DFT results

Q: What does r2SCAN on r2SCAN+rVV10 geometries give for intact adsorbed SiF4 on amorphous Al2O3 with 7.2 F per nm² (coverage 0.90 per nm²) (remark: one small patch, and a learned potential made the glass; the surface is metastable, as it has a lower form; at best metastable, as a reacted form is lower; a bond of the surface opens)?
A: The vacuum level (VL) shift due to the adsorbate, referenced to the adsorbate-free surface is 0.06 eV.

Task: estimate the r2SCAN on r2SCAN+rVV10 geometries result for the adsorbed product of the step O-H* + Zr(NMe2)4 → O-Zr(NMe2)3* + HNMe2 on (0001)-oriented wurtzite-phase ZnO, surface-hydroxylated to 5.6 bridging OH groups/nm² (coverage 0.92 per nm²) (remark: the slab has an unscreened polarization field; the product may have lower forms).
Answer: vacuum level (VL) shift due to the adsorbate, referenced to the adsorbate-free surface 0.94 eV

Task: estimate the r2SCAN on r2SCAN+rVV10 geometries result for the adsorbed product of the step O-HfCl3* + H2O → O-HfCl2(OH)* + HCl (earlier: HfCl4 binds at O-H and loses Cl as HCl) on α-cristobalite SiO<sub>2</sub>(101) slab with single (Q3) silanols at a coverage of 4.9 nm⁻² (coverage 0.61 per nm²) (remark: the product may have lower forms).
Answer: vacuum level (VL) shift due to the adsorbate, referenced to the adsorbate-free surface 0.12 eV

Q: What does r2SCAN on r2SCAN+rVV10 geometries give for reacted SiH(NMe2)3 (split into C4H13N2Si (on Al and N) and C2H6N (on Al)) on bare AlN(10-10) (coverage 1.08 per nm²) (remark: other products may be lower)?
A: The vacuum level (VL) shift due to the adsorbate, referenced to the adsorbate-free surface is -0.83 eV.

Q: What does r2SCAN on r2SCAN+rVV10 geometries give for intact adsorbed BCl3 on β-Si<sub>3</sub>N<sub>4</sub>(0001) surface with 6.0 NH<sub>2</sub> and 6.0 NH groups per nm² (coverage 0.67 per nm²)?
A: The vacuum level (VL) shift due to the adsorbate, referenced to the adsorbate-free surface is 1.29 eV.

Q: What does r2SCAN on r2SCAN+rVV10 geometries give for intact adsorbed AlMe2(OiPr) on amorphous HfO<sub>2</sub> with a surface OH density of 6.7 nm⁻² (coverage 0.84 per nm²) (remark: one small patch, and a learned potential made the glass)?
A: The vacuum level (VL) shift due to the adsorbate, referenced to the adsorbate-free surface is 0.17 eV.

Task: estimate the r2SCAN on r2SCAN+rVV10 geometries result for reacted Zr(NMe2)4 (turned into C8H25N4Zr (with H from the slab, on O)) on Si(100)-(2×1) with one OH and one H coadsorbed on each dimer in a non-alternating arrangement along the row (coverage 0.85 per nm²) (remark: other products may be lower).
Answer: vacuum level (VL) shift due to the adsorbate, referenced to the adsorbate-free surface -0.58 eV

Task: estimate the r2SCAN on r2SCAN+rVV10 geometries result for intact adsorbed ZrCp(NMe2)3 on amorphous InGaZnO<sub>4</sub> with a surface OH density of 6.9 nm⁻² (coverage 0.86 per nm²) (remark: one small patch, and a learned potential made the glass; the surface is metastable, as it has a lower form; at best metastable, as a reacted form is lower).
Answer: vacuum level (VL) shift due to the adsorbate, referenced to the adsorbate-free surface -0.88 eV

Q: What does r2SCAN on r2SCAN+rVV10 geometries give for intact adsorbed EtSH on bare monoclinic ZrO2(-111) (coverage 0.75 per nm²)?
A: The vacuum level (VL) shift due to the adsorbate, referenced to the adsorbate-free surface is -0.31 eV.

Task: estimate the r2SCAN on r2SCAN+rVV10 geometries result for the adsorbed product of the step Ge-H* + SiMe3(NMe2) → Ge-NMe2* + SiHMe3 on Ge(100)-(2×1), with one H on each dimer atom (coverage 0.78 per nm²) (remark: the product may have lower forms).
Answer: vacuum level (VL) shift due to the adsorbate, referenced to the adsorbate-free surface -0.16 eV